Simulation summary

PBEsol run on hcp ruthenium (#194), (0001) face, 8.6 Å thick (remark: doubtful: it includes the strain energy of another functional's geometry) finished: surface energy = 3.1 J/m2
PBEsol run on GaInAsSb (#25) finished: volume = 28 Å³/atom